With HISS, we obtain for Co2Ga3Sc [No. 63] a density of states within about 0.4 eV of the Fermi level of 0.313 states/eV per atom.

Calculations on Ca2GaPd6 [No. 12] with DFT (r2SCAN) yield a volume of 18 Å³ per atom.

Calculations on the Cu2GaMn (1 1 0) surface [No. 225] (6.2 Å film) with hybrid DFT (HSE06) yield a work function of 4.6 eV.

With HSEsol, we obtain for N_{i}^{×} in ordered HfPdCuIn0.5Ga0.5 [No. 115] (32-atom cell) a density of states within about 0.4 eV of the Fermi level of 0.249 states/eV per atom.